MACE-MPA-0 (machine-learned potential) predicts that CdHgPBr (space group Pmm2) (uniaxially strained by +1% along [010]) has a strain energy per atom of 0.627 meV atom⁻¹ and a uniaxial stress σ (positive in tension) of 0.654 GPa.

DFT-LDA gives MgAgAs-type HfNiSn (uniaxial strain ∥ [111]: -4.5%, transverse dimensions constant) a strain energy per atom of 32.70 meV atom⁻¹ and a uniaxial stress σ (positive in tension) of -13.27 GPa.

r²SCAN predicts that PdAuSn8 (space group C222) ((001) plane strained biaxially by +2%) (remark: doubtful) has a strain energy per atom of 5.530 meV atom⁻¹.

GGA-PBE predicts that K2BiSbO6 (space group R3) ((10-10) plane strained biaxially by -3%) has a strain energy per atom of 10.29 meV atom⁻¹ and an average of the two in-plane principal stresses (tension taken as positive) of -3.130 GPa.

MACE-MPA-0 (machine-learned potential) gives kesterite Cu2ZnSnS4 ((001) plane strained biaxially by +0.8%) a strain energy per atom of 0.504 meV atom⁻¹ and an average of the two in-plane principal stresses (tension taken as positive) of 0.490 GPa.

GGA-PBE gives Nd2SbO2 (space group I4/mmm) ((110) plane strained biaxially by +1%) (remark: doubtful: the reference from which the result counts may be unsound) a strain energy per atom of -51.24 meV atom⁻¹.

r²SCAN predicts that pyrochlore La2Ti2O7 ((110) plane strained biaxially by +1%) has a strain energy per atom of 2.512 meV atom⁻¹ and an average of the two in-plane principal stresses (tension taken as positive) of 3.364 GPa.

EAM (force field) gives Mo6PtAl (space group Pm-3) (uniaxial strain ∥ [111]: +2.25%, transverse dimensions constant) a strain energy per atom of 8.818 meV atom⁻¹ and a uniaxial stress σ (positive in tension) of 7.688 GPa.

PET-OMAD-S (machine-learned potential) predicts that MgHgZnTe3 (space group Imm2) (uniaxially strained by +2% along [010]) has a strain energy per atom of 1.624 meV atom⁻¹ and a uniaxial stress σ (positive in tension) of 0.838 GPa.

SevenNet-l3i5 (machine-learned potential) gives Ba2PbSnO6 (space group P4/mmm) (under biaxial strain of +1% in the (001) plane, other dimensions fixed) a strain energy per atom of 2.696 meV atom⁻¹ and an average of the two in-plane principal stresses (tension taken as positive) of 2.694 GPa.

MACE-MPA-0+D3(BJ) (machine-learned potential) predicts that a freestanding sheet of Si3C5 (biaxial strain ε∥ = -1.6%) has a strain energy per atom of 7.242 meV atom⁻¹ and a mean normal membrane stress (tension positive) of -3.999 N/m.

Stillinger-Weber (force field) predicts that CdHgZnS3 (space group P3m1) ((0001) plane strained biaxially by -1.2%) has a strain energy per atom of 2.966 meV atom⁻¹ and an average of the two in-plane principal stresses (tension taken as positive) of -1.729 GPa.

PET-OMat-S (machine-learned potential) predicts that Cd3ZnSSe3 (space group Pm) (under biaxial strain of +2.4% in the (001) plane, other dimensions fixed) has a strain energy per atom of 10.27 meV atom⁻¹ and an average of the two in-plane principal stresses (tension taken as positive) of 2.384 GPa.

DFT-LDA gives wurtzite CuCl (space group P63mc) (uniaxially strained by -0.8% along [1-100]) (remark: doubtful: it includes the strain energy of another functional's geometry) a strain energy per atom of -1.334 meV atom⁻¹.

GGA-PBEsol predicts that B2NP (space group R3m) (uniaxially strained by +1.6% along [0001]) has a strain energy per atom of 3.884 meV atom⁻¹ and a uniaxial stress σ (positive in tension) of 9.010 GPa.

MACE-MPA-0 (machine-learned potential) gives TlTe (space group I4/mcm) (under biaxial strain of +2% in the (100) plane, other dimensions fixed) a strain energy per atom of 4.767 meV atom⁻¹ and an average of the two in-plane principal stresses (tension taken as positive) of 1.046 GPa.

PET-OMat-S (machine-learned potential) predicts that TaMo2N3 (space group P-6m2) (-2% uniaxial strain along [0001]) has a strain energy per atom of 7.336 meV atom⁻¹ and a uniaxial stress σ (positive in tension) of -11.23 GPa.

MACE-MPA-0 (machine-learned potential) gives V2InC (space group P63/mmc) (uniaxial strain ∥ [1-100]: +3%, transverse dimensions constant) a strain energy per atom of 9.558 meV atom⁻¹ and a uniaxial stress σ (positive in tension) of 7.334 GPa.

PET-OMat-S (machine-learned potential) predicts that Pb2ZrTiO6 (space group I4/m) ((110) plane strained biaxially by -1%) has a strain energy per atom of 2.660 meV atom⁻¹ and an average of the two in-plane principal stresses (tension taken as positive) of -3.233 GPa.

PET-OMat-S (machine-learned potential) predicts that Nb8As3P5 (space group Cm) (+1% biaxial strain in the (001) plane) has a strain energy per atom of 2.946 meV atom⁻¹ and an average of the two in-plane principal stresses (tension taken as positive) of 2.695 GPa.

PBE+D3(BJ) predicts that InGaSSe (space group P3m1) ((0001) plane strained biaxially by +1.2%) has a strain energy per atom of 2.148 meV atom⁻¹ and an average of the two in-plane principal stresses (tension taken as positive) of 1.113 GPa.

PET-OMAD-S (machine-learned potential) predicts that CaLaSn6 (space group P4/mmm) ((110) plane strained biaxially by -2%) has a strain energy per atom of 6.057 meV atom⁻¹ and an average of the two in-plane principal stresses (tension taken as positive) of -1.861 GPa.

SevenNet-0 (machine-learned potential) gives tetragonal perovskite PbTiO3 (uniaxially strained by -1.5% along [001]) a strain energy per atom of 0.217 meV atom⁻¹ and a uniaxial stress σ (positive in tension) of -0.307 GPa.

rev-vdW-DF2 gives WMoTe4 (space group P-6m2) ((0001) plane strained biaxially by +3%) (remark: doubtful) a strain energy per atom of 20.20 meV atom⁻¹.

PET-MAD-S 1.6 (machine-learned potential) predicts that rutile WO2 (space group P42/mnm) (+1.6% biaxial strain in the (001) plane, other dimensions held) has a strain energy per atom of 12.58 meV atom⁻¹ and an average of the two in-plane principal stresses (tension taken as positive) of 11.10 GPa.

GGA-PBE predicts that Rb2TaNbO6 (space group P4/mmm) (strained +5.4% in shear between [110] and [001]) has a strain energy per atom of 12.93 meV atom⁻¹ and a stress in shear of 5.691 GPa.

GFN1-xTB (tight binding) predicts that GeSi3 (space group R3m) ((0001) plane strained biaxially by +2.4%) has a strain energy per atom of 12.95 meV atom⁻¹ and an average of the two in-plane principal stresses (tension taken as positive) of 3.648 GPa.

GGA-PBEsol predicts that rutile (TiO2) ((001) plane strained biaxially by -0.5%) has a strain energy per atom of 0.723 meV atom⁻¹ and an average of the two in-plane principal stresses (tension taken as positive) of -1.868 GPa.

SevenNet-l3i5 (machine-learned potential) predicts that In4SbBi3 (space group Amm2) (-0.8% uniaxial strain along [010]) has a strain energy per atom of 0.085 meV atom⁻¹ and a uniaxial stress σ (positive in tension) of -0.111 GPa.

SevenNet-0 (machine-learned potential) predicts that wurtzite InN (space group P63mc) (+2.4% uniaxial strain along [0001], other dimensions held) has a strain energy per atom of 5.365 meV atom⁻¹ and a uniaxial stress σ (positive in tension) of 4.446 GPa.

DFT-LDA predicts that PtS2 (space group P-3m1) ((0001) plane strained biaxially by -1%) has a strain energy per atom of 2.665 meV atom⁻¹ and an average of the two in-plane principal stresses (tension taken as positive) of -2.559 GPa.

GGA-PBE predicts that rock-salt SrS (space group Fm-3m) ((110) plane strained biaxially by +3.6%) has a strain energy per atom of 20.53 meV atom⁻¹ and an average of the two in-plane principal stresses (tension taken as positive) of 3.209 GPa.